Calculated properties

Crystal & Symmetry & System & Method & Remark & Result \\
\hline
the reaction Ir(EtCp)* + O* → Ir(cyclo[C(CH2CH2)CHCHCHCH])* + OH* on Ir(100) & - & - & r2SCAN+rVV10//rev-vdW-DF2 & this method puts whole depositions too far uphill; an adsorbate's ring lies on the surface, and has nearly left its metal & energy change of the surface reaction, each species adsorbed on its own -0.67 eV \\
ordered Hf$_{0.5}$Zr$_{0.5}$O$_{2}$ & Pc, no. 7 & nitrogen-scandium pair ($\mathrm{N_{O}}$–$\mathrm{Sc_{Hf}}$), polar orthorhombic phase, Hf and Zr in alternate (001) planes, charge +3, spin 1/2, on the O site with 2 Hf and 1 Zr at a mean 2.11 Å, about C1 symmetry, nucleus: O with 1 N at 1.34 Å, 1 Sc at 2.14 Å, 1 Zr at 2.37 Å and 1 Hf at 2.85 Å, 1.34 Å from the atom with the most spin & HSE06 hybrid DFT & - & a$_{iso}$(¹⁷O) -20.1 MHz; ¹⁷O dipolar hyperfine coupling T (A∥ = a$_{iso}$ + 2T) -35.6 MHz; C$_{Q}$(¹⁷O) -12.2 MHz; asymmetry of the EFG tensor 0.42; local spin population from Voronoi analysis 0.192 electrons; net s-electron spin within the atom's projector augmented-wave sphere 0.003 electrons \\
In-Ga-Zn oxide (amorphous, 3:1:1 metal atomic ratio) & - & Zn atom (neighbours O at 1.89, 1.94, 1.96 and 2.06 Å; nearest metal In at 2.97 Å; 2.29 Å from the defect) at interstitial H (charge +1; as a hydroxyl; nearest metals Zn at 2.3 Å, Zn at 2.5 Å, In at 2.6 Å, In at 2.8 Å and In at 2.8 Å) & r2SCAN ΔSCF & not checked against measurements; a learned potential made the glass; includes a lasting rearrangement of the glass; without the cell's charged background, about 0.2 eV higher per unit of positive charge & E$_{B}$(Zn 2p) − ⟨E$_{B}$(Zn 2p, defect-free film)⟩ 0.24 eV \\
beta-Si3N4 & P63/m & Mg on Si's site next to interstitial H, net spin 1 μB at charge -2 and 0 μB at charge -3 & HSE06 hybrid DFT & one charge is never the lowest (negative U); it has rearranged away from the named sites; the pair isn't bound at some charges & generalised configuration coordinate offset ΔQ between the -2 and -3 charge states 3.03 amu^½ Å; largest atomic displacement between the -2 and -3 charge states 0.74 Å \\
amorphous GeSe & - & reaction Ge-Se + HCl → Ge-Cl + H-Se of one molecule with one Ge-Se bond, at one 2.55 Å bond picked for a low transition state, with the attacked Ge bonded to 2 Se, and the leaving Se to 2 Ge at an angle of 107° to the bond & transition-state theory on r2SCAN+rVV10 & not checked against measurements; a learned potential made the glass; the attacked bond doesn't fully break; no tunnelling or back reaction & log₁₀ A (pre-exponential factor A in s⁻¹, with zero-point correction, 900 °C) 12.9 \\
monoclinic ZrO$_{2}$ & P2$_{1}$/c, no. 14 & nickel dopant on a zirconium site, charge -2, spin 1, about C1 symmetry, nucleus: Ni with 5 O at 1.98 to 2.27 Å, part of the defect and with the most spin & HSE06 hybrid DFT & transition-metal guests' couplings missed their lab check; the orbital term is left out, and may be large & ⁶¹Ni anisotropic hyperfine coupling (A$_{∥}$ − A$_{iso}$)/2 4.25 MHz \\
amorphous Si$_{42}$C$_{10}$O$_{64}$ cell representing H-free SiOC with 9 at.% C & - & reaction Si-C + CH3OH → Si-OCH3 + H-C of one molecule with one Si-C bond, at one 1.92 Å bond picked as typical, with the attacked Si bonded to 2 O and 2 C, and the leaving C to 4 Si at angles of 100°, 110° and 113° to the bond, before the molecule comes & r2SCAN+rVV10 & the glass is a bond-switching model & Bader effective charge of the Si being attacked 3.01 e; AIM charge on the departing carbon atom -2.66 e \\
F-terminated amorphous Al$_{2}$O$_{3}$ (7.2 F nm⁻²) & - & surface Al atom (bonded to F and 4 O, and to C of the adsorbate; 1.8 Å below the adsorbate-free surface's top heavy atom) beside intact adsorbed CF2, 0.90 nm⁻² coverage & HSE06 ΔSCF on r2SCAN+rVV10 geometries & its lab check passed, but had no case like this; one small patch, and a learned potential made the glass; the surface is metastable, as it has a lower form; at best metastable, as a reacted form is lower & E$_{B}$(Al 2p3/2) − E$_{B}$(substrate Al 2p3/2) 0.60 eV \\
SiH$_{3}$SiH$_{2}$SiH$_{2}$ adsorbed on the Ru/Si-terminated (110) facet of RuSi with CsCl-type structure at an Cl precoverage of 7.2 per nm² & - & 0.97 nm² surface supercell & rev-vdW-DF2 & this method missed its lab check on clean surfaces; the surface itself rearranges; the layer rearranges into a higher form than its reference, and a lower one may exist; an adsorbate has partly split & E$_{ads}$ − E$_{ads}$(clean surface), positive if weaker 2.27 eV \\
F-terminated Si(100)-(2×1) (one F per dimer atom) & - & surface Si atom (bonded to 3 Si, and to N of the adsorbate; 1.4 Å below the adsorbate-free surface's top heavy atom) beside reacted ZrCp(NMe2)3 (split into C9H17FN2Zr (with F from the slab, on F) and C2H6N (on Si)), 0.85 nm⁻² coverage & HSE06 ΔSCF on r2SCAN+rVV10 geometries & its lab check passed, but had no case like this; other products may be lower; less sure, as electrons probably drifted into a level that the hole pulls down & E$_{B}$(Si 2p3/2) (adsorbate-free surface E$_{vac}$ = 0, calibrated to one experimental line) 106.23 eV; E$_{B}$(Si 2p3/2) − E$_{B}$(substrate Si 2p3/2) 0.51 eV \\
h-BN & P6$_{3}$/mmc, no. 194 & aluminum-nitrogen pair ($\mathrm{Al_{B}}$–$\mathrm{N_{B}}$), at the measured lattice, charge -1, spin 1/2, about C1 symmetry, nucleus: N with 3 B at 1.43 to 1.48 Å, 1.48 Å from the atom with the most spin, the lower in isotropic coupling's size of 2 such & HSE06 hybrid DFT & this charge is never the stable one; a lower, rearranged state exists & smallest-magnitude principal value of the ¹⁴N hyperfine tensor 7.56 MHz; ¹⁴N HFC principal value A$_{ii}$ (second largest in magnitude) 7.84 MHz; principal ¹⁴N hyperfine coupling constant of largest magnitude 14.2 MHz; core-polarization contribution to the ¹⁴N isotropic hyperfine coupling constant -1.67 MHz \\
clean hexagonal La$_{2}$O$_{3}$(0001) slab & - & ordered monolayer of the thiol C4H10S (R-SH → RS* + H*, R = butyl, H* on a surface anion), grafting density 2.99 molecules/nm², 2 per simulation cell & rev-vdW-DF2 & not checked against measurements; includes a rearrangement of the surface & average reaction energy per adsorbate (uncoated surface and gas as reference, negative = favourable) -1.37 eV; reaction energy per unit area relative to the uncoated surface and gas-phase molecules (negative = favorable) -4.1 eV/nm² \\
non-crystalline Ga-Zn oxide of metal composition Ga:Zn = 1:2 & - & O atom (bonded to 1 Ga and 3 Zn; 2.78 Å from the defect) at an O vacancy with one H 3.8 Å away (charge -1; as H on metal; the missing O was bonded to 2 Ga and 1 Zn; the metals nearest to the vacant site are Zn at 1.7 Å, Ga at 1.8 Å, Zn at 2.1 Å, Zn at 2.4 Å and Zn at 2.8 Å) & LAK on r2SCAN geometries & such values missed their lab check; a learned potential made the glass; metals trap two of the electrons, and in HSE06 such forms are almost never as stable as charge +1 & ¹⁷O quadrupolar coupling constant C_Q -1.63 MHz \\
rutile (TiO$_{2}$) & - & platinum dopant on a titanium site, charge +1, spin 1/2, about C1 symmetry, nucleus: O with 1 Pt at 1.90 Å and 2 Ti at 2.12 to 2.15 Å, with the most spin & PBEsol on HSE06 geometries & - & a$_{iso}$(¹⁷O) -14.1 MHz; ¹⁷O dipolar hyperfine coupling T (A∥ = a$_{iso}$ + 2T) -53.0 MHz; C$_{Q}$(¹⁷O) 5.39 MHz; local spin population from Voronoi analysis 0.345 electrons \\
In-Ga-Zn oxide (amorphous, 1:4:1 metal atomic ratio) & - & O atom (bonded to 1 In and 2 Ga; 3.17 Å from the defect) at an O vacancy (charge +2; the missing O was bonded to 1 In and 2 Ga; nearest metals In at 1.8 Å, Ga at 2.2 Å, Ga at 2.5 Å, In at 3.2 Å and Ga at 3.5 Å) & LAK on r2SCAN geometries & such values missed their lab check; a learned potential made the glass; includes a lasting rearrangement of the glass & ¹⁷O quadrupolar coupling constant C_Q 5.57 MHz \\
clean (110) face of GeO$_{2}$ in the tetragonal rutile structure & - & etch step SOCl2(g) → Cl (on 1 Ge) + SOCl (on 1 Ge and 1 O) (SOCl2 breaking its S-Cl bond), 1.07 nm² supercell & r2SCAN+rVV10 & sensitive to the slab's thickness & outward dipole moment of the cell with the products adsorbed, relative to the unreacted surface 0.15 e Å \\
gas-phase dissociative electron attachment e⁻ + GeCl2(NMe2) → GeCl2⁻ + NMe2 & - & - & CCSD(T)//ωB97X-D3(BJ) & not checked against measurements & minimum energy thermochemically required for the reaction at 0 K -0.14 eV \\
lone Mg ad-atom directly on GaAs(110), with no layer in between & - & unreacted on the surface & HSE06+D3(BJ)//r2SCAN+rVV10 & the same calculation in r2SCAN+rVV10 missed its lab check & −E$_{ads}$, relative to the free atom (positive for stable adsorption) 1.60 eV \\
an extra Rh atom in amorphous TiSi2O6 & - & charge -1, Fermi level at mid-gap, mean over cells' lowest sites & PBEsol on r2SCAN geometries & not checked against measurements; a learned potential made the glass & E$_{sol}$ (ref. bulk Rh) 3.97 eV; incorporation energy relative to an isolated Rh atom -2.70 eV \\
bixbyite In2O3 & Ia-3 & Ga on In's site next to Ga on In's site, charge +1, spin 1/2, on the In site with 6 O at a mean 2.18 Å and the In site with 6 O at a mean 2.19 Å, about C1 symmetry & HSE06 hybrid DFT & - & total spin population on the Ga atoms -0.01 electrons; total spin population on the In atoms -0.02 electrons; total spin population on the O atoms 1.03 electrons \\
ordered In$_{0.25}$Al$_{0.75}$As & P$\bar{4}$3m, no. 215 & palladium dopant on an indium site, ordered phase of the alloy & r2SCAN meta-GGA & this charge state isn't settled & net atomic charge of Pd from Bader analysis, defect charge state +1 -0.06 e; net atomic charge of Pd from Bader analysis, defect charge state 0 -0.02 e; net atomic charge of Pd from Bader analysis, defect charge state -1 -0.07 e \\
silver at the coincidence-lattice interface of rhodium (111) with the (0001) face of β-phase Si$_{3}$N$_{4}$ & - & solute occupying an Rh site 0.9 Å from the interface plane, one per 1.56 nm², surface cells matched 25:3, rotated by 30°, Si$_{3}$N$_{4}$ strained 2% and 2% & r2SCAN meta-GGA & not checked against measurements; an idealized interface, with no sites tried inside the Si3N4 & solute segregation energy, referenced to a substitutional site in bulk Rh (negative values favour segregation) -0.69 eV \\
monoclinic HfO$_{2}$ & - & indium-magnesium pair ($\mathrm{In_{Hf}}$–$\mathrm{Mg_{Hf}}$), charge-state-specific ground-state geometry & HSE06 hybrid DFT & the pair may not be bound; not checked against measurements & formation enthalpy change ΔH$_{f}$ of the defect (q = -3, E$_{F}$ = E$_{VBM}$) at -1.5% hydrostatic volumetric strain 144 meV; formation enthalpy change ΔH$_{f}$ of the defect (q = -3, E$_{F}$ = E$_{VBM}$) at +1.5% hydrostatic volumetric strain -105 meV; formation enthalpy change of the defect in charge state -3 with -2% equibiaxial strain in the (001) plane, Fermi energy at the valence-band edge 349 meV; formation enthalpy change of the defect in charge state -3 with +2% equibiaxial strain in the (001) plane, Fermi energy at the valence-band edge -288 meV; formation energy change ΔE$_{form}$ at the VBM for defect charge -3 (uniaxial stress ∥ [100], -1% strain) 149 meV; formation energy change ΔE$_{form}$ at the VBM for defect charge -3 (uniaxial stress ∥ [100], +1% strain) -148 meV \\
the reaction Ru(C6H6)(chd)* + O* → Ru(chd)* + cyclo[CH(O)CHCHCHCHCH]* on Ru(0001) precovered with 5.0 O per nm² & - & 1.59 nm² cell, chd: 1,3-cyclohexadiene & rev-vdW-DF2 & this method missed its lab check on clean surfaces' barriers; only an estimate, as no saddle converged & activation barrier with respect to the separately adsorbed reactants 1.24 eV \\
low-density non-crystalline InGaZnO$_{4}$ (mass density 5.24 g/cm³) & - & H atom (neighbours Zn at 1.72 Å (which has 3 O), In at 1.91 Å (3 O); nearest O at 2.70 and 2.79 Å) at an O vacancy holding one H (charge 0; as H on metal; the missing O was bonded to 1 In, 1 Ga and 1 Zn; nearest metals In at 1.5 Å, Ga at 1.8 Å, Zn at 2.2 Å, Zn at 3.4 Å and Zn at 3.5 Å) & LAK on r2SCAN geometries & not checked against measurements; a learned potential made the glass; this form is never the stable one in HSE06 & isotropic part of the ¹H hyperfine tensor 334 MHz; principal ¹H hyperfine coupling constant of least magnitude 331 MHz; A$_{mid}$(¹H) (hyperfine principal value of intermediate magnitude) 334 MHz; strongest principal hyperfine coupling to the hydrogen-1 nucleus 337 MHz \\
SiHCl$_{3}$* → SiHCl$_{2}$* + Cl* on Co/Si-terminated CoSi(100) with 8.5 Cl per nm² already adsorbed & - & 1.17 nm² surface supercell & rev-vdW-DF2 & this method missed its lab check on clean surfaces' barriers; the saddle has no imaginary mode on a rigid slab; the layer rearranges into a higher form than its reference, and a lower one may exist; any barrier to entering the layer is left out & E$_{TS}$ relative to the gas-phase reactant 2.27 eV \\
rupture of the Ge–O linkage of GeF$_{3}$–OSi(OH)$_{3}$ (a molecular model of germanium silicate) on reaction with HF in water & - & 3 additional explicit water molecules, 1 M etchant, associative mechanism & ωB97M-V/C-PCM//B3LYP-D4 & this method missed its lab check; no saddle was found, so a constrained structure stands in for it & activation free energy from the separated reactants to the first transition state (Ge–O bond formation) at 25 °C 25.8 kJ/mol \\
the reaction Pt(CH3)(Cp)* → Pt(Cp)* + CH3* on Pt(111) & - & - & rev-vdW-DF2 & this method puts whole depositions too far uphill; an adsorbate's ring lies on the surface, and has nearly left its metal & energy change of the surface reaction, each species adsorbed on its own 0.00 eV \\
gaseous CrO2(OH)(OiPr) & - & name: hydroxo(isopropoxo)dioxochromium & G0W0@ωB97X-D3(BJ)//ωB97X-D3(BJ) & not checked against measurements & BE of occupied level 1 (levels counted from the highest, degeneracies grouped) 11.0 eV; BE of occupied level 2 (levels counted from the highest, degeneracies grouped) 11.5 eV; BE of occupied level 3 (levels counted from the highest, degeneracies grouped) 11.7 eV; BE of occupied level 4 (levels counted from the highest, degeneracies grouped) 12.2 eV; BE of occupied level 5 (levels counted from the highest, degeneracies grouped) 12.7 eV; BE of occupied level 6 (levels counted from the highest, degeneracies grouped) 13.2 eV \\
perovskite (SrTiO$_{3}$)_8 containing 6 Sr-site Ba and 6 Ti-site Hf & - & one quasi-random cell, stress-free, space group Cm, pseudocubic axes a ≤ b ≤ c, single domain at 0 K and fixed strain & DFT (PBEsol) & the same calculation in r2SCAN+rVV10 missed its lab check; the cell is polar, so this may be a frozen ferroelectric's response; omits the quantum motion that keeps real SrTiO3 non-polar & isotropic average of the static dielectric tensor 57.2; static κ along the a axis 66.0; static dielectric constant along b 66.0; static k value in the c direction 39.6 \\
PtAl2 & Fm-3m & fluorite-type structure, in biaxial tension in (110), equal strains in the plane, free along its normal & r2SCAN meta-GGA & past the first instability in r2SCAN & min. phonon freq. (4% biaxial strain, small-supercell q-points, excl. Γ acoustic modes, imaginary if < 0) -0.87 THz; min. phonon freq. (4.5% biaxial strain, small-supercell q-points, excl. Γ acoustic modes, imaginary if < 0) -1.44 THz \\
gaseous Nb(SiH3)Cl4 & - & name: tetrachloro(silyl)niobium & G0W0@ωB97X-D3(BJ)//ωB97X-D3(BJ) & not checked against measurements & BE of occupied level 1 (levels counted from the highest, degeneracies grouped) 9.6 eV; BE of occupied level 2 (levels counted from the highest, degeneracies grouped) 11.4 eV; BE of occupied level 3 (levels counted from the highest, degeneracies grouped) 11.8 eV; BE of occupied level 4 (levels counted from the highest, degeneracies grouped) 12.4 eV; BE of occupied level 5 (levels counted from the highest, degeneracies grouped) 12.9 eV; BE of occupied level 6 (levels counted from the highest, degeneracies grouped) 13.1 eV \\